{"formula": "GaAs (gallium arsenide)", "case": "lanthanum on the gallium site, neutral, La relaxed off the site, 1e20 defects/cm³", "xc": "HSE06 (partly with r2SCAN force constants) + T-matrix and Boltzmann transport", "remark": "the same calculation in r2SCAN missed its lab check; from a small supercell, whose images affect the defect strongly; rough, as an atom is too loosely held to be harmonic", "average defect scattering rate of 0.5 THz phonons from the force-constant difference alone [ns⁻¹]": 0.33, "average defect scattering rate of 1 THz phonons from the force-constant difference alone [ns⁻¹]": 84, "average defect scattering rate of 1.5 THz phonons from the force-constant difference alone [ns⁻¹]": 35, "average defect scattering rate of 2 THz phonons from the force-constant difference alone [ns⁻¹]": 98, "average defect scattering rate of 3 THz phonons from the force-constant difference alone [ns⁻¹]": 70, "average defect scattering rate of 4 THz phonons from the force-constant difference alone [ns⁻¹]": 30}